Computed values

* In5PtCa [#123]: r2SCAN permittivity at 633 nm (ε1) -15, permittivity at 633 nm (ε2) 26
* Na2CaP4O12 [P4/nbm]: r2SCAN mean Bader charge (Na) 0.90 e, mean Bader charge (Ca) 1.70 e, mean Bader charge (P) 3.86 e, mean Bader charge (O) -1.58 e
* Rh3Pt [Pm-3m]: r2SCAN magnetic moment 0.00 μB/atom
* Ta2CrFe [Cmcm]: r2SCAN nearest neighbours (Cr–Cr) 2.40 Å, nearest neighbours (Cr–Fe) 2.43 Å, nearest neighbours (Ta–Fe) 2.46 Å